First-principles data

We ran PBEsol on GeSi5 (space group C2/m) (+3.6% biaxial strain in the (100) plane) and found that its energy relative to the unstrained cell is 26.97 meV/atom and its mean in-plane stress, positive in tension is 5.650 GPa.